Computed values

compound & symmetry & system & theory & remark & result \\
\hline
orthorhombic Hg$_{2}$Zn$_{3}$SeTe$_{4}$ & Imm2 & -1.5% equibiaxial strain in (001) & LDA & doubtful & energy difference ΔE with respect to the unstrained lattice 2.683 meV/atom \\
monoclinic Hf$_{4}$AuAgAl$_{6}$ & C2/m & +1% equibiaxial strain in (001) & PBEsol & - & energy difference ΔE with respect to the unstrained lattice 2.893 meV/atom; ⟨σ$_{∥}$⟩ (tension positive) 2.745 GPa \\
tetragonal HfO$_{2}$ & - & +1.5% biaxial strain in (001), no Poisson relaxation & PBEsol & - & energy difference ΔE with respect to the unstrained lattice 9.001 meV/atom; ⟨σ$_{∥}$⟩ (tension positive) 9.091 GPa \\
Ge3N4 & I-43d & -2.25% biaxial strain in the (110) plane & MACE-MPA-0 (machine-learned potential) & - & energy difference ΔE with respect to the unstrained lattice 13.86 meV/atom; ⟨σ$_{∥}$⟩ (tension positive) -8.600 GPa \\
trigonal Ge$_{2}$As$_{2}$Te$_{5}$ & P-3m1 & +2.4% equibiaxial strain in (0001) & rev-vdW-DF2 & - & energy difference ΔE with respect to the unstrained lattice 8.175 meV/atom; ⟨σ$_{∥}$⟩ (tension positive) 1.915 GPa \\
HfZr4V2N7 & Cm & +2% biaxial strain in the (001) plane & PET-MAD-S 1.6 (machine-learned potential) & - & energy difference ΔE with respect to the unstrained lattice 12.07 meV/atom; ⟨σ$_{∥}$⟩ (tension positive) 8.361 GPa \\
Si2GeSn & P3m1 & +2% biaxial strain in the (0001) plane & PBE & - & energy difference ΔE with respect to the unstrained lattice 8.732 meV/atom; ⟨σ$_{∥}$⟩ (tension positive) 2.789 GPa \\
B$_{2}$PN & - & atomically thin sheet, in-plane ε$_{xx}$ = ε$_{yy}$ = -3% & MACE-MPA-0 (machine-learned potential) & doubtful: it relaxed to a cell whose proportions differ from the given one's by over 8% & energy difference ΔE with respect to the unstrained lattice 35.98 meV/atom; average in-plane stress σ$_{2D}$ (+ tensile, − compressive) -5.879 N/m \\